Crystal & Symmetry & Case & Functional & Remark & Atomic volume [Å3/atom] \\
\hline
rhombohedral ordered Ge$_{0.25}$Sn$_{0.375}$Si$_{0.375}$ & R3m, No. 160 & P = 2 GPa & PBE & - & 26.2 \\
MoCo & R-3m & - & r2SCAN & not the ground state; doubtful & 13.5 \\